With r²SCAN, we obtain for intermetallic CrPb in P2_13, cubic (remark: not the ground state) a calculated band gap of 0.0 eV.